According to PET-OMat-S (machine-learned potential), SrAuCuGe2 (I-4m2) has a lowest optical phonon at the zone centre (negative if imaginary) of 23.49 cm⁻¹.